We ran PBEsol+DMFT on molybdenum triboride (MoB₃) in R3̄m ((0001) plane strained biaxially by +0.8%) and found that its largest lasting moment of a d shell in the paramagnet is 0.035 μB, its largest instantaneous moment of a d shell is 1.714 μB and its mass enhancement of the quasiparticles is 1.045.
When FeCo₂PtB₂ in Fmm2 is calculated with PBEsol+DMFT, the largest lasting moment of a d shell in the paramagnet is 1.590 μB, the largest instantaneous moment of a d shell is 2.218 μB and the mass enhancement of the quasiparticles is 2.439.
When SrNiCl6 in R-3m is calculated with PBEsol+DMFT, the largest lasting moment of a d shell in the paramagnet is 0.000 μB and the largest instantaneous moment of a d shell is 1.154 μB.
We ran PBEsol+DMFT on Ti₂TaSi₃ in P2/m and found that its largest lasting moment of a d shell in the paramagnet is 0.123 μB, its largest instantaneous moment of a d shell is 1.607 μB and its mass enhancement of the quasiparticles is 1.102.
When Ti4SiC2S in P-6m2 is calculated with PBEsol+DMFT, the largest lasting moment of a d shell in the paramagnet is 0.071 μB, the largest instantaneous moment of a d shell is 1.560 μB and the mass enhancement of the quasiparticles is 1.103.
When FePtNi4 in P2/m is calculated with PBEsol+DMFT, the largest lasting moment of a d shell in the paramagnet is 2.629 μB and the largest instantaneous moment of a d shell is 2.830 μB.
When MoSeTe in R3m ((0001) plane strained biaxially by +3%) is calculated with PBEsol+DMFT, the largest lasting moment of a d shell in the paramagnet is 0.000 μB and the largest instantaneous moment of a d shell is 1.797 μB.
We ran PBEsol+DMFT on Fe₃Ni₄Ge in P4/mmm (at 8 GPa) and found that its largest lasting moment of a d shell in the paramagnet is 2.158 μB and its largest instantaneous moment of a d shell is 2.544 μB.
When MgRuNiAl in F4̄3m is calculated with PBEsol+DMFT, the largest lasting moment of a d shell in the paramagnet is 0.079 μB, the largest instantaneous moment of a d shell is 1.328 μB and the mass enhancement of the quasiparticles is 1.230.
We ran PBEsol+DMFT on PdAg in Pmmn (lattice parameters set to AuAg values) and found that its largest lasting moment of a d shell in the paramagnet is 0.021 μB, its largest instantaneous moment of a d shell is 0.596 μB and its mass enhancement of the quasiparticles is 1.052.
When face-centered cubic ruthenium is calculated with PBEsol+DMFT, the largest lasting moment of a d shell in the paramagnet is 0.114 μB, the largest instantaneous moment of a d shell is 1.598 μB and the mass enhancement of the quasiparticles is 1.223.
When CaMnF₆ in R3̄ ((0001) plane strained biaxially by +1.5%) is calculated with PBEsol+DMFT, the largest lasting moment of a d shell in the paramagnet is 2.944 μB and the largest instantaneous moment of a d shell is 3.092 μB.
We ran PBEsol+DMFT on IrRu in Pm-3m and found that its largest lasting moment of a d shell in the paramagnet is 0.539 μB, its largest instantaneous moment of a d shell is 1.675 μB and its mass enhancement of the quasiparticles is 1.333.
We ran PBEsol+DMFT on Pt₈NiPd in P4/m and found that its largest lasting moment of a d shell in the paramagnet is 0.517 μB, its largest instantaneous moment of a d shell is 1.056 μB and its mass enhancement of the quasiparticles is 1.208.
When V₃S₅Se in P3m1 is calculated with PBEsol+DMFT, the largest lasting moment of a d shell in the paramagnet is 0.487 μB, the largest instantaneous moment of a d shell is 1.828 μB and the mass enhancement of the quasiparticles is 1.490.
When ZrNbGe₂Sb₂ in P4mm is calculated with PBEsol+DMFT, the largest lasting moment of a d shell in the paramagnet is 0.000 μB, the largest instantaneous moment of a d shell is 1.732 μB and the mass enhancement of the quasiparticles is 1.038.
When V₂In in I4/mmm (+1.5% uniaxial strain parallel to [001]) is calculated with PBEsol+DMFT, the largest lasting moment of a d shell in the paramagnet is 0.270 μB, the largest instantaneous moment of a d shell is 1.939 μB and the mass enhancement of the quasiparticles is 1.375.
We ran PBEsol+DMFT on HfTiSe₂Te₂ in P3m1 ((0001) plane strained biaxially by -1%) and found that its largest lasting moment of a d shell in the paramagnet is 0.107 μB, its largest instantaneous moment of a d shell is 1.506 μB and its mass enhancement of the quasiparticles is 1.109.
When TiSnS₄ in P222₁ is calculated with PBEsol+DMFT, the largest lasting moment of a d shell in the paramagnet is 0.000 μB and the largest instantaneous moment of a d shell is 1.470 μB.
When WC-type molybdenum mononitride in P6̄m2 (+1.5% shear, axes [11̄00] and [112̄0]) is calculated with PBEsol+DMFT, the largest lasting moment of a d shell in the paramagnet is 0.083 μB, the largest instantaneous moment of a d shell is 1.697 μB and the mass enhancement of the quasiparticles is 1.112.
We ran PBEsol+DMFT on iron platinum (FePt) in Pmma and found that its largest lasting moment of a d shell in the paramagnet is 2.593 μB and its largest instantaneous moment of a d shell is 2.833 μB.
We ran PBEsol+DMFT on AgMn₂InTe₄ in I4̄2m ((001) plane strained biaxially by +0.75%) and found that its largest lasting moment of a d shell in the paramagnet is 4.818 μB and its largest instantaneous moment of a d shell is 4.838 μB.
We ran PBEsol+DMFT on Sc₅FeSe₆ in P3̄1m (lattice parameters set to Sc₅FeTe₆ values) and found that its largest lasting moment of a d shell in the paramagnet is 2.882 μB and its largest instantaneous moment of a d shell is 2.926 μB.
We ran PBEsol+DMFT on FeSbAs in Pmn2₁ and found that its largest lasting moment of a d shell in the paramagnet is 0.577 μB, its largest instantaneous moment of a d shell is 1.738 μB and its mass enhancement of the quasiparticles is 1.727.
When iron monosilicide (FeSi) in Pm3̄m is calculated with PBEsol+DMFT, the largest lasting moment of a d shell in the paramagnet is 0.119 μB, the largest instantaneous moment of a d shell is 1.553 μB and the mass enhancement of the quasiparticles is 1.303.
When HfZrMoZn in P4mm is calculated with PBEsol+DMFT, the largest lasting moment of a d shell in the paramagnet is 0.108 μB, the largest instantaneous moment of a d shell is 1.714 μB and the mass enhancement of the quasiparticles is 1.043.
When h-zirconium ruthenium phosphide in P6̄2m is calculated with PBEsol+DMFT, the largest lasting moment of a d shell in the paramagnet is 0.099 μB, the largest instantaneous moment of a d shell is 1.478 μB and the mass enhancement of the quasiparticles is 1.084.
We ran PBEsol+DMFT on HfTaNb in P3m1 and found that its largest lasting moment of a d shell in the paramagnet is 0.143 μB, its largest instantaneous moment of a d shell is 1.740 μB and its mass enhancement of the quasiparticles is 1.054.
We ran PBEsol+DMFT on TaVSi₂As₂ in P4mm and found that its largest lasting moment of a d shell in the paramagnet is 0.083 μB, its largest instantaneous moment of a d shell is 1.800 μB and its mass enhancement of the quasiparticles is 1.108.
We ran PBEsol+DMFT on MoSiGe in P3₂12 and found that its largest lasting moment of a d shell in the paramagnet is 0.000 μB and its largest instantaneous moment of a d shell is 1.697 μB.
We ran PBEsol+DMFT on La₂CoAg₃Si₄ in C222 (remark: not the ground state) and found that its largest lasting moment of a d shell in the paramagnet is 0.907 μB, its largest instantaneous moment of a d shell is 1.565 μB and its mass enhancement of the quasiparticles is 2.402.
We ran PBEsol+DMFT on PdSnF₆ in R3̄ ((0001) plane strained biaxially by +0.75%) and found that its largest lasting moment of a d shell in the paramagnet is 1.848 μB and its largest instantaneous moment of a d shell is 1.886 μB.